DFT results

According to r²SCAN, intermetallic Sr2PdAu4Ga3 (P-4m2, No. 115) has an average Bader volume of Sr of 18.8 Å3, an average Bader volume of Pd of 21.1 Å3, an average Bader volume of Au of 26.2 Å3 and an average Bader volume of Ga of 16.7 Å3. At the r²SCAN level, ScCoIrGa (F-43m) shows a Drude plasma energy ħΩ_p of 2.81 eV, a Fermi-surface rms average of vF of 3.76 ×10⁵ m/s and a figure of merit ρ0λ of 25.9 ×10⁻¹⁶ Ω m². At the r²SCAN level, Li4Ag4Al (I4/mmm) shows an Al NQR frequency ν_NQR (highest line) of 1.03 MHz. According to r²SCAN, La4Ge2Te (I-42d) has a site-resolved magnetic moment (La) of 0.15 Bohr magnetons. At the r²SCAN level, the palladium indium oxide Pd2InO4 (I41/a, No. 88) shows a second-order elastic constant C16 of 22.9 GPa. At the r2SCAN+U level, the calcium manganese oxide CaMn4O8 (R-3m, No. 166) shows a ρ of 3.87 g cm⁻³. According to r²SCAN, intermetallic ZrPd2Al5 (I4/mmm, No. 139) has an intensity reflection coefficient at 450 nm of 53 %, an intensity reflection coefficient at 550 nm of 56 %, an intensity reflection coefficient at 633 nm of 56 % and an intensity reflection coefficient at 650 nm of 56 %. According to r²SCAN, intermetallic Ti5Fe4Ir (P4/mmm, No. 123) has a site-resolved magnetic moment (Ir) of 0.09 Bohr magnetons. According to r2SCAN+U, the sodium iron oxide Na5FeO4 (Pbca, No. 61) has a me* (DOS) of 0.50 m0, a NC (300 K) of 8.8e+18 cm^-3, a separation between the lowest conduction band and the next one of the same spin of 0.34 eV, a hole effective mass mp* of 23 m0, a valence-band density-of-states effective mass of 17 m0 and an effective density of states in the valence band at 300 K of 1.7e+21 cm^-3. According to r²SCAN, intermetallic Ru4IrGa5 (P4/mmm, No. 123) has an intensity reflection coefficient at 450 nm of 43 %, an intensity reflection coefficient at 550 nm of 36 %, an intensity reflection coefficient at 633 nm of 31 % and an intensity reflection coefficient at 650 nm of 32 %. According to r²SCAN, the chromium manganese cobalt silicide CrMnCoSi (F-43m, No. 216) has a Drude plasma energy ħΩ_p of 1.25 eV, a Fermi-surface rms average of vF of 1.44 ×10⁵ m/s, a figure of merit ρ0λ of 51.5 ×10⁻¹⁶ Ω m² and a current spin polarisation P of 100 %. At the r²SCAN level, monoclinic trilithium diindium tris(phosphate) shows an average QTAIM charge of Li of 0.91 e, an average QTAIM charge of In of 2.12 e, an average QTAIM charge of P of 3.89 e and an average QTAIM charge of O of -1.55 e.